DFT results

At the OFR2 level, Cu2PbSe2Te (space group Imm2) shows an electronic DOS in a window of about ±0.2 eV centered on the Fermi energy of 0.641 states/eV per atom.
According to DFT-PBEsol, Si2CGe (space group Pmc21) (-1% biaxial strain in the (100) plane) has an electronic DOS in a window of about ±0.2 eV centered on the Fermi energy of 0.070 states/eV per atom, a total energy per atom referenced to zero strain of 2.738 meV/atom and a mean in-plane stress (negative in compression) of -2.997 GPa.
According to SCAN+rVV10, MnFePtNi5 (space group Amm2) (+3% uniaxial deformation along [100]) has an electronic DOS in a window of about ±0.2 eV centered on the Fermi energy of 0.426 states/eV per atom, a spin polarisation near the Fermi level of -30.43 % and a largest local magnetic moment (spin contribution) of 3.701 μB.
At the DFT (LDA) level, Ta4Ir (space group I4/m) shows an electronic DOS in a window of about ±0.2 eV centered on the Fermi energy of 0.586 states/eV per atom.
At the DFT-r2SCAN level, TiMo2Al2 (space group P4/mbm) (-3.6% biaxial strain parallel to (110), zero out-of-plane strain) shows an electronic DOS in a window of about ±0.2 eV centered on the Fermi energy of 0.313 states/eV per atom, a total energy per atom referenced to zero strain of 59.22 meV/atom and a mean in-plane stress (negative in compression) of -18.58 GPa.
According to DFT-PBEsol, MoZn2 (space group Cmcm) has an electronic DOS in a window of about ±0.2 eV centered on the Fermi energy of 0.449 states/eV per atom.
According to DFT-PBEsol, NaGaBi (space group C2/m) (+2.4% shear strain between [100] and [010]) has an electronic DOS in a window of about ±0.2 eV centered on the Fermi energy of 0.125 states/eV per atom, a total energy per atom referenced to zero strain of 0.362 meV/atom and a shear stress of 0.175 GPa.
According to optB86b-vdW, Cu2ZnPbS2Se2 (space group Fmm2) has an electronic DOS in a window of about ±0.2 eV centered on the Fermi energy of 0.324 states/eV per atom.